With rVV10, we obtain for C18H16N2O4 (P-1) (at 3 GPa) (remark: without LO-TO splitting) a highest zone-center phonon frequency of 3163 cm⁻¹. With MACE-MPA-0 (machine-learned potential), we obtain for KBa₂O₆Br (#148) (remark: doubtful; without LO-TO splitting) a highest zone-center phonon frequency of 630 cm⁻¹.